Q: What does GGA-PBEsol give for CsCl-type thallium(I) chloride?
A: The E_form is -0.96 eV atom⁻¹.
As measured, TlCl (Pm-3m) has a formation enthalpy of -204 kJ/mol (cubic, 298 K).